Task: estimate the ωB97M-V//PBE0-D3(BJ) result for gaseous Ge(OtBu)2.
Answer: ground-spin-state multiplicity 1

Q: What does HSE give for Ca/Zr co-substituted wurtzite AlN with cation-site fractions of 16.7% Ca and 16.7% Zr (zero external stress, random alloy modelled by one Al32Ca8Zr8N48 SQS)?
A: The static k value perpendicular to the c-axis at fixed strain is 10.00 and the static relative permittivity ε_r along c at constant strain is 14.18.

Task: estimate the r2SCAN+rVV10 result for perovskite CaTiO3 with 4 Sn for Ti in 8 formula units (one quasi-random cell, stress-free, space group P1) (remark: not checked against measurements).
Answer: Ti effective coordination number 5.7, maximum Ti displacement from the ideal position 0.11 angstrom, mean tin–ligand distance 2.047 angstrom, shortest Sn–ligand distance 2.026 angstrom, Sn effective coordination number 6 and maximum Sn displacement from the ideal position 0.02 angstrom

Q: What does HSE06 on r2SCAN geometries give for an O atom (bonded to 2 In and 1 Ga; 3.69 Å from the defect) at interstitial H (charge -1; as a hydroxyl; nearest metals Zn at 2.4 Å, Ga at 2.4 Å, Ga at 2.8 Å, Ga at 3.4 Å and Ga at 3.6 Å) in amorphous InGaZnO4 cooled from the melt at 270 K/ps (remark: such values missed their lab check; a learned potential made the glass; metals trap two of the electrons, and in HSE06 such forms are almost never as stable as charge +1; includes a lasting rearrangement of the glass; the sign means little, as η is near 1)?
A: The ¹⁷O quadrupole coupling constant (C_Q) is -4.79 MHz.

Q: What does GGA-PBEsol give for the Rh6 cluster on a (0001)-oriented α-Al2O3 substrate fluorinated to a surface density of 15.3 bridging F/nm² (most stable structure located, not reacted with the substrate) (remark: the same calculation in r2SCAN+rVV10 missed its lab check; its magnetic state differs between methods)?
A: The cluster binding energy per atom vs. separated adatoms on the surface (positive = bound) is 3.63 eV, the E_f/atom, referenced to the bulk metal is 3.03 eV, the average binding energy per atom of the supported cluster, free-atom reference (positive = bound) is 3.64 eV, the energy required to break up into separate 4- and 2-atom clusters on the surface is 5.45 eV and the energy required to break up into separate 3- and 3-atom clusters on the surface is 5.84 eV.

Task: estimate the ωB97M-V//ωB97X-D3(BJ) result for removal of one neutral bromine atom from HfCl3Br⁺ in vacuum to leave HfCl3⁺ (remark: not checked against measurements).
Answer: dissociation energy at 0 K 1.35 eV

Q: What does transition-state theory on optB88-vdW//r2SCAN+rVV10 give for the reaction Hf(NMe2)4 → Hf(NMe2)3* + NMe2* (Hf(NMe2)4 = tetrakis(dimethylamido)hafnium) at a full inhibitor layer of hexamethyldisilazane (bound by SiMe3(NHSiMe3) → Si2C6H18N* + ½ H2; 2.0 per nm²) on bare W(110) slab (A = 1.48 nm², P = 10 Pa) (remark: not checked against measurements; from a constrained structure, not a true saddle; the inhibitors move aside, over an unknown barrier; with estimated vibrations)?
A: The log10 of the surface reaction rate constant relative to the adsorbed state, k in s⁻¹, T = 250 °C is -23.6.

Q: What does r²SCAN give for F incorporated on the O sublattice adjacent to an interstitial H atom (F(O)–H(i)) in baddeleyite-type HfO2 (-2 charge state, on the oxygen site with 4 hafnium neighbors between 2.14 and 2.25 Å) (remark: such values missed their lab check)?
A: The O 1s E_B(defective) − E_B(pristine) in the initial-state picture for an atom 2.3 Å from the defect centre is -0.70 eV, the O 1s E_B(defective) − E_B(pristine) in the initial-state picture for an atom 2.7 Å from the defect centre is -0.29 eV, the initial-state E_B(defective) − E_B(pristine) for O 1s, averaged over 2 atoms 2.8 Å from the defect center is -0.53 eV, the O 1s E_B(defective) − E_B(pristine) in the initial-state picture for an atom 2.9 Å from the defect centre is -0.40 eV, the O 1s E_B(defective) − E_B(pristine) in the initial-state picture for an atom 3.2 Å from the defect centre is -0.47 eV and the O 1s BE(defective) − BE(pristine), initial state only, 2-atom mean for the lower-valued of 2 kinds of site at 3.3 Å from the defect centre is -0.51 eV.